formula	case	functional	remark	A_iso(¹⁷O) [MHz]	¹⁷O hyperfine principal value (smallest in magnitude) [MHz]	¹⁷O HFC tensor principal value of intermediate magnitude [MHz]	largest-magnitude principal component of the oxygen-17 hyperfine interaction [MHz]
non-crystalline In–Ga–Zn oxide with [In]:[Ga]:[Zn] = 3:1:2	O atom (neighbours Zn at 1.95 Å (which has 4 O), Ga at 2.14 Å (5 O), In at 2.19 Å (6 O), In at 2.24 Å (6 O); H at 2.24 Å; 2.24 Å from the defect) at interstitial H (charge 0; as H on metal; nearest metals Zn at 1.7 Å, In at 2.6 Å, In at 2.7 Å, Zn at 3.0 Å and Ga at 3.0 Å)	LAK on r2SCAN geometries	a learned potential made the glass; the structure isn't a minimum in HSE06; this form is never the stable one in HSE06	-40.6	-24.3	-24.9	-72.7
low-density a-InGaZnO4 model with ρ = 5.24 g·cm⁻³	O atom (neighbours Ga at 1.82 Å (which has 4 O), Ga at 1.87 Å (3 O), In at 2.24 Å (6 O); 3.09 Å from the defect) at an O vacancy (charge +1; the missing O was bonded to 2 Ga and 1 Zn; nearest metals Zn at 1.8 Å, Ga at 1.8 Å, Ga at 2.8 Å, Ga at 3.7 Å and In at 3.9 Å)	DFT (r2SCAN)	not checked against measurements; a learned potential made the glass; this form is never the stable one in HSE06	-48.7	-37.1	-37.8	-71.2
non-crystalline In–Ga–Zn oxide with [In]:[Ga]:[Zn] = 1:2:1	O atom (neighbours Ga at 1.86 Å (which has 3 O), Ga at 2.01 Å (5 O), In at 2.14 Å (6 O), Zn at 2.21 Å (5 O); 3.04 Å from the defect) at an O vacancy (charge +1; the missing O was bonded to 1 In, 2 Ga and 1 Zn; nearest metals Ga at 1.8 Å, In at 2.4 Å, Ga at 2.4 Å, Zn at 2.4 Å and Ga at 3.5 Å)	DFT (r2SCAN)	not checked against measurements; a learned potential made the glass; this form is never the stable one in HSE06	-43.3	-32.0	-32.2	-65.7
amorphous gallium zinc oxide with an atomic Ga:Zn ratio of 1:2	O atom (neighbours Zn at 1.93 Å (which has 3 O), Zn at 2.04 Å (4 O), Zn at 2.07 Å (4 O), Zn at 2.11 Å (4 O); 2.14 Å from the defect) at an O vacancy (charge +1; the missing O was bonded to 4 Zn; nearest metals Zn at 1.8 Å, Zn at 2.2 Å, Zn at 2.2 Å, Zn at 2.5 Å and Zn at 3.3 Å)	HSE06 on r2SCAN geometries	not checked against measurements; a learned potential made the glass; it may ionize in a larger cell; this form is never the stable one in HSE06	-97.0	-87.0	-88.0	-117
amorphous In-Ga-Zn oxide (In:Ga:Zn = 2:1:2)	O atom (neighbours Ga at 1.88 Å (which has 3 O), Ga at 1.88 Å (5 O), Zn at 2.32 Å (5 O), In at 2.51 Å (5 O); 3.17 Å from the defect) at an O vacancy (charge +1; the missing O was bonded to 1 In and 2 Ga; nearest metals Ga at 1.6 Å, Ga at 2.0 Å, In at 2.5 Å, Zn at 3.4 Å and Zn at 3.5 Å)	DFT (r2SCAN)	not checked against measurements; a learned potential made the glass; the structure isn't a minimum in HSE06; it may ionize in a larger cell; this form is never the stable one in HSE06	-33.7	-23.3	-23.6	-54.3
amorphous gallium zinc oxide with an atomic Ga:Zn ratio of 1:5	O atom (neighbours Ga at 1.85 Å (which has 3 O), Zn at 1.96 Å (4 O), Zn at 2.02 Å (4 O); 2.94 Å from the defect) at an O vacancy (charge +1; the missing O was bonded to 1 Ga and 2 Zn; nearest metals Ga at 1.7 Å, Zn at 1.9 Å, Zn at 2.3 Å, Zn at 3.3 Å and Zn at 3.6 Å)	HSE06 on r2SCAN geometries	not checked against measurements; a learned potential made the glass; the structure isn't a minimum in HSE06; this form is never the stable one in HSE06	-36.8	-26.3	-26.9	-57.3
non-crystalline In–Ga–Zn oxide with [In]:[Ga]:[Zn] = 1:3:6	O atom (neighbours Ga at 1.85 Å (which has 4 O), Zn at 1.89 Å (2 O), Zn at 1.90 Å (4 O); 3.25 Å from the defect) at an O vacancy holding one H (charge 0; as H on metal; the missing O was bonded to 1 Ga and 3 Zn; nearest metals Zn at 1.6 Å, Zn at 1.7 Å, Zn at 1.8 Å, Zn at 3.5 Å and Zn at 3.5 Å)	LAK on r2SCAN geometries	not checked against measurements; a learned potential made the glass; this form is never the stable one in HSE06	-52.7	-43.4	-43.7	-70.9
amorphous In-Ga-Zn oxide (In:Ga:Zn = 1:1:2)	O atom (neighbours Zn at 1.98 Å (which has 4 O), Zn at 2.00 Å (4 O), In at 2.17 Å (6 O), In at 2.22 Å (6 O); 4.87 Å from the defect) at interstitial H (charge 0; as H on metal; nearest metals Zn at 1.7 Å, Zn at 2.0 Å, Ga at 2.6 Å, Ga at 3.3 Å and In at 3.3 Å)	LAK on r2SCAN geometries	a learned potential made the glass; the structure isn't a minimum in HSE06; this form is never the stable one in HSE06	-14.0	-3.6	-3.7	-34.7
non-crystalline In–Ga–Zn oxide with [In]:[Ga]:[Zn] = 1:4:1	O atom (neighbours Ga at 1.83 Å (which has 4 O), Ga at 1.86 Å (3 O), Zn at 1.86 Å (4 O); 3.09 Å from the defect) at an O vacancy (charge +1; the missing O was bonded to 2 Ga and 1 Zn; nearest metals Zn at 1.8 Å, Ga at 1.8 Å, Ga at 2.3 Å, Zn at 3.5 Å and In at 3.6 Å)	DFT (r2SCAN)	not checked against measurements; a learned potential made the glass; this form is never the stable one in HSE06	-60.4	-50.1	-50.3	-80.9
amorphous Ga-Zn oxide (Ga:Zn = 5:1)	O atom (neighbours Ga at 1.86 Å (which has 3 O), Ga at 1.88 Å (4 O), Zn at 1.97 Å (4 O); 2.98 Å from the defect) at an O vacancy (charge +1; the missing O was bonded to 2 Ga and 1 Zn; nearest metals Ga at 1.5 Å, Zn at 2.3 Å, Ga at 2.4 Å, Ga at 3.0 Å and Zn at 3.5 Å)	DFT (r2SCAN)	not checked against measurements; a learned potential made the glass; this form is never the stable one in HSE06	-56.1	-47.7	-48.1	-72.5
non-crystalline In–Ga–Zn oxide with [In]:[Ga]:[Zn] = 2:1:1	O atom (neighbours Ga at 2.08 Å (which has 4 O), In at 2.10 Å (5 O), In at 2.14 Å (5 O), In at 2.35 Å (6 O); 2.44 Å from the defect) at an O vacancy holding two H (charge +1; as two H on metals; the missing O was bonded to 1 In, 1 Ga and 1 Zn; nearest metals Zn at 1.7 Å, Ga at 2.0 Å, In at 2.3 Å, Ga at 2.8 Å and Zn at 3.6 Å)	LAK on r2SCAN geometries	a learned potential made the glass; the structure isn't a minimum in HSE06; this form is never the stable one in HSE06	-24.6	-13.3	-13.6	-46.9
amorphous indium zinc oxide with an atomic In:Zn ratio of 2:1	O atom (neighbours Zn at 1.98 Å (which has 5 O), Zn at 2.02 Å (4 O), In at 2.14 Å (5 O); 2.31 Å from the defect) at interstitial H (charge 0; as H on metal; nearest metals Zn at 1.7 Å, Zn at 2.4 Å, In at 2.8 Å, In at 3.1 Å and Zn at 3.2 Å)	LAK on r2SCAN geometries	a learned potential made the glass; the structure isn't a minimum in HSE06; this form is never the stable one in HSE06	-63.0	-36.0	-37.0	-117